{"compound": "NiMnS2O8", "space_group": "P-3m1", "method": "PBEsol+U", "remark": "doubtful", "orientationally averaged effective hole mass (harmonic average) [m_0]": 2.181}
{"compound": "tetragonal zinc phosphide", "system": "+2.4% strain along [001], no Poisson relaxation", "method": "r²SCAN", "orientationally averaged effective hole mass (harmonic average) [m_0]": 0.236, "strain-induced change in total energy [meV/atom]": 3.106, "applied uniaxial stress (σ > 0 for tension) [GPa]": 2.574}
{"compound": "CdB2C8N8", "space_group": "P-3m1", "method": "DFT-LDA", "remark": "doubtful", "orientationally averaged effective hole mass (harmonic average) [m_0]": 8.146}
{"compound": "CO2", "space_group": "P42/mnm", "system": "at 0.5 GPa", "method": "HSE06+D3", "remark": "doubtful", "orientationally averaged effective hole mass (harmonic average) [m_0]": 3.078}
{"compound": "neon", "space_group": "Fm-3m", "method": "MS2", "remark": "doubtful", "orientationally averaged effective hole mass (harmonic average) [m_0]": 5.675}
{"compound": "rubidium bromide", "space_group": "R3m", "system": "cell parameters taken from RbCl", "method": "r²SCAN+D3(BJ)-ATM", "orientationally averaged effective hole mass (harmonic average) [m_0]": 1.248}
{"compound": "RhBa3C3N3", "space_group": "P63/m", "system": "-1.6% [11-20] uniaxial strain", "method": "GGA-PBEsol", "orientationally averaged effective hole mass (harmonic average) [m_0]": 1.286, "strain-induced change in total energy [meV/atom]": 1.106, "applied uniaxial stress (σ > 0 for tension) [GPa]": -0.896}
{"compound": "TlHgF3", "space_group": "Pm-3m", "method": "WC", "remark": "doubtful", "orientationally averaged effective hole mass (harmonic average) [m_0]": 0.841}